DFT results

* ScCuOS (space group Pmm2): LAK calculated largest E$_g$ near the Fermi energy 0.405 eV, calculated energy gap between occupied and unoccupied states 0.405 eV
* InGaAl10As12 (space group Amm2): SevenNet-l3i5 (machine-learned potential) E$_{form}$ -0.47 eV per atom
* half-Heusler TiCoSb: PET-OMat-S (machine-learned potential) E$_{form}$ -0.66 eV per atom
* Pt$_2$Si (space group Pnma, no. 62), (010) face, d$_{slab}$ = 7.3 Å: DFT-PBEsol surface energy σ 1.80 J/m2
* InGa$_2$Al$_2$As$_4$P (space group Cm, no. 8): PBE+D3 (remark: doubtful: it includes the strain energy of another functional's geometry) E$_{form}$ -0.39 eV per atom
* WC-type NbN (space group P-6m2), (11-20) surface, 8.8 Å film: DFT-PBE workfunction 4.03 eV [experiment: NbN (phase not stated): work function = 3.92 eV]
* orthorhombic PtSi, (001) face, d$_{slab}$ = 8.9 Å: DFT-PBEsol DOS within ~0.2 eV of E$_F$ 0.387 states/eV per atom
* HfSSe, nanosheet: hybrid DFT (HSE06) ionization potential (IP) 6.37 eV
* hcp Cd, (0001) face, d$_{slab}$ = 15.9 Å: DFT-PBE surface energy σ 0.26 J/m2 [experiment: Cd (phase not stated): mean surface energy = 0.67 J/m² (573 K)]
* delafossite PdCoO2 (space group R-3m), Fe substituting for Co, 1 in 7: DFT-PBE substitution energy E$_{sub}$ -0.15 eV
* GeSi$_{13}$ (space group Cm, no. 8), neutral Ge on the Si site (site 1 of 13), silicon-rich, 42 atoms/cell: PET-MAD-S 1.6 (machine-learned potential) formation energy E$_f$ -0.01 eV
* CdHg$_2$Te$_3$ (space group Imm2, no. 44), (010) face, d$_{slab}$ = 20.7 Å: HSE06+D3(BJ) calculated smallest direct gap 0.986 eV
* layered hexagonal AlN, (10$\bar{1}$0) face, d$_{slab}$ = 14.3 Å: DFT-PBE ionization potential (IP) 4.60 eV [experiment: AlN (P63mc): ionisation energy = 9.5 eV (air-exposed epitaxial film, unchanged after sputter and anneal, synchrotron ARUPS)]
* Ga$_2$PBi (space group R3m, no. 160), (11$\bar{2}$0) face, d$_{slab}$ = 4.2 Å: AM05 conduction band minimum below the vacuum level 3.36 eV
* Ba$_2$Cl$_3$F (space group Pmc2$_1$, no. 26): DFT-PBEsol mean high-frequency relative permittivity 3.265, long-wavelength refractive index n$_∞$ averaged over polarisation directions 1.807
* Ga$_6$SeS$_5$, nanosheet: DFT-PBE mean nearest-neighbour (NN) spacing 2.383 Å, z$_{max}$ − z$_{min}$ of the atomic positions 4.807 Å, cell length a 6.358 Å, average distance from Se to its 3 nearest neighbors 2.482 Å, average distance from S to its 3 nearest neighbors 2.375 Å